According to harmonic transition-state theory on r²SCAN+rVV10//rev-vdW-DF2, *CH2CHCHCH2 + *O → *CH2CHCCH2 + *OH on Mo(110) (remark: the same calculation in rev-vdW-DF2 missed its lab check on barriers) has a log10(kf/s⁻¹) at 200 °C, per site at unit coverages of -1.5, a log10(kf/s⁻¹) at 300 °C, per site at unit coverages of 1.0, a log10(kf/s⁻¹) at 400 °C, per site at unit coverages of 2.9 and a 300 °C reverse rate constant per site at unit coverages, log10(k/s⁻¹) of 5.8.
According to harmonic transition-state theory on RPBE//rev-vdW-DF2, the reaction Ir(Me-amd)(CO)2* + H* → Ir(CO)2* + HMe-amd* on Al/Ir-terminated IrAl(110) (HMe-amd: N,N'-dimethylacetamidine, Me-amd: N,N'-dimethylacetamidinate) (remark: the saddle is only one stage's, and another may be higher; DFT didn't follow the whole path) has a log10(kf/s⁻¹) at 200 °C, per site at unit coverages of 3.2, a log10(kf/s⁻¹) at 300 °C, per site at unit coverages of 4.9, a log10(kf/s⁻¹) at 400 °C, per site at unit coverages of 6.1 and a 300 °C reverse rate constant per site at unit coverages, log10(k/s⁻¹) of 6.7.
At the harmonic transition-state theory on RPBE//rev-vdW-DF2 level, the reaction cyclo[CH2CH2CH2CH2CHCH]* → cyclo[CH2CH2CH2CHCHCH]* + H* on W(110) shows a log10 of the rate constant of the forward reaction in s⁻¹ at 200 °C of 10.5, a log10 of the rate constant of the forward reaction in s⁻¹ at 300 °C of 11.0, a log10 of the rate constant of the forward reaction in s⁻¹ at 400 °C of 11.3, a 300 °C reverse rate constant per site at unit coverages, log10(k/s⁻¹) of 7.3 and a log10 γ at 300 °C, γ = reaction probability per gas-surface collision of -2.4.
According to harmonic transition-state theory on optB88-vdW//rev-vdW-DF2, the reaction CH3C(C)(CH2)NH2* → CH3C(CH2)NH2* + C* on Mo/N-terminated β-Mo2N(001) (remark: the same calculation in rev-vdW-DF2 missed its lab check on barriers) has a log10 of the rate constant of the forward reaction in s⁻¹ at 200 °C of 5.9, a log10 of the rate constant of the forward reaction in s⁻¹ at 300 °C of 7.2, a log10 of the rate constant of the forward reaction in s⁻¹ at 400 °C of 8.2 and a 300 °C reverse rate constant per site at unit coverages, log10(k/s⁻¹) of 2.2.
At the harmonic transition-state theory on rev-vdW-DF2 level, the surface step AlH2(N(CH3)3)* → AlH2* + N(CH3)3* on the Al/Ni-terminated NiAl(110) surface (remark: this method missed its lab check on barriers) shows a log10 of the rate constant of the forward reaction in s⁻¹ at 200 °C of 6.6, a log10 of the rate constant of the forward reaction in s⁻¹ at 300 °C of 7.8, a log10 of the rate constant of the forward reaction in s⁻¹ at 400 °C of 8.7 and a 300 °C reverse rate constant per site at unit coverages, log10(k/s⁻¹) of 8.6.
At the harmonic transition-state theory on r²SCAN+rVV10//rev-vdW-DF2 level, the reaction CH3NC(CH3)NC* → CH3CNCH3* + CN* on Cu(111) (remark: the same calculation in rev-vdW-DF2 missed its lab check on barriers) shows a log10 of the rate constant of the forward reaction in s⁻¹ at 200 °C of -0.3, a log10 of the rate constant of the forward reaction in s⁻¹ at 300 °C of 2.1, a log10 of the rate constant of the forward reaction in s⁻¹ at 400 °C of 3.8 and a 300 °C reverse rate constant per site at unit coverages, log10(k/s⁻¹) of 0.6.
At the harmonic transition-state theory on r²SCAN+rVV10//rev-vdW-DF2 level, the dissociation of adsorbed SiFI3 into adsorbed SiFI2 and adsorbed I on the Ru/Si-terminated (110) surface of CsCl-type RuSi (remark: the same calculation in rev-vdW-DF2 missed its lab check on barriers; the saddle is mainly another motion than the bond's breaking) shows a log10 of the rate constant of the forward reaction in s⁻¹ at 200 °C of 11.7, a log10 of the rate constant of the forward reaction in s⁻¹ at 300 °C of 11.9, a log10 of the rate constant of the forward reaction in s⁻¹ at 400 °C of 12.0, a 300 °C reverse rate constant per site at unit coverages, log10(k/s⁻¹) of -6.6 and a log10 γ at 300 °C, γ = reaction probability per gas-surface collision of 0.0.
According to harmonic transition-state theory on optB88-vdW//rev-vdW-DF2, the reaction CH2C(C)CH2* → CH2C(C)CH* + H* on Ru(10-15) (remark: the same calculation in rev-vdW-DF2 missed its lab check on barriers) has a log10 of the rate constant of the forward reaction in s⁻¹ at 200 °C of 1.0, a log10 of the rate constant of the forward reaction in s⁻¹ at 300 °C of 3.2, a log10 of the rate constant of the forward reaction in s⁻¹ at 400 °C of 4.7 and a 300 °C reverse rate constant per site at unit coverages, log10(k/s⁻¹) of 7.3.